Compound, Space group, Case, Theory, Result
L21 AsCo2Mn, -, (110) surface, r2SCAN meta-GGA, surface energy 1.59 J m-2
FLuO3Th, "R-3m, No. 166", -, r2SCAN meta-GGA, incompressibility 176 GPa
AsNaZn, "P4/nmm, No. 129", type: half-Heusler, the RPA on a second structure type (on r2SCAN's orbitals), relative total energy of the half-Heusler polymorph in the random-phase approximation 150 meV per atom
AgBi9Li26, "P31m, No. 157", -, HSE06 hybrid DFT, theoretical energy gap 0.79 eV